DFT results

compound; symmetry; method; remark; E_mix (ref. ZnAlAsO and CdAlAsO, both Pca21) [meV atom⁻¹]
ZnCdAl2As2O2; P21; BLYP; doubtful: it includes the strain energy of another functional's geometry; -0.226